Simulation summary

Compound	Symmetry	Case	Theory	Remark	Formation energy [eV/atom]
CoPtNi2Si4	Amm2	Amm2 ordering, 60% unlike pairs	r2SCAN meta-GGA	-	-0.27
UNi2Al3	P6/mmm	-	DFT (PBEsol)	not the ground state	-0.37
CaAlSbS	R3m	-	r2SCAN meta-GGA	-	-1.15
Fe2Ni3Ge	P-3m1	-	SevenNet-l3i5 (machine-learned potential)	-	-0.13
Ba2CdAuZn4	Pm	-	rMS-RPBEl	doubtful: it includes the strain energy of another functional's geometry	-0.24
Ge5Si3	P-4m2	-	DFT (PBEsol)	-	0.02
Nb3Ni4	I4/mmm	-	MS-B86bl	doubtful: it includes the strain energy of another functional's geometry	-0.19
C12H4N2Se2	P-1	-	r²SCAN+rVV10	-	0.28
MgZn2O3	P-3m1	-	DFT (PBEsol)	-	-1.86
RuCoPt2Al6	P3m1	-	SevenNet-0 (machine-learned potential)	-	-0.80
Ba3GeO4	P4/mmm	-	MACE-MPA-0 (machine-learned potential)	-	-2.06
Pb3Sn2HgS6	C2/m	-	HSE06 hybrid DFT	-	-0.40
Ca2SiTe4	P21/m	-	r2SCAN meta-GGA	-	-1.02
Al4B3P3As4	R3m	-	DFT (PBEsol)	-	-0.06
Ti3CrCN	Amm2	-	vdW-DF2	doubtful: it includes the strain energy of another functional's geometry	-0.75
SmNiSi	I41md	-	SevenNet-0 (machine-learned potential)	-	-0.78